| compound | symmetry | method | density of states within about 0.2 eV of the Fermi level [states/eV per atom] |
|---|---|---|---|
| ZrNbMo2N4 | Pmm2 | WC | 0.296 |